r²SCAN predicts that a Ga atom (bonded to 4 O; 3.36 Å from the defect) at interstitial H (charge -1; as H on metal; nearest metals Ga at 1.5 Å, In at 2.3 Å, Ga at 3.4 Å, Ga at 3.7 Å and Zn at 3.8 Å) in amorphous multicomponent oxide with In, Ga and Zn cations in a mole ratio of 3:2:1 (remark: not checked against measurements; a learned potential made the glass; usually not the lowest form at this charge; includes a lasting rearrangement of the glass; without the cell's charged background, about 0.2 eV higher per unit of positive charge; with the core hole its sign may differ) has an initial-state Ga 1s core-level binding energy shift relative to the Ga average in the defect-free film of 0.24 eV and an initial-state gallium 1s core-electron binding energy minus that of the same atom without the defect of 0.12 eV.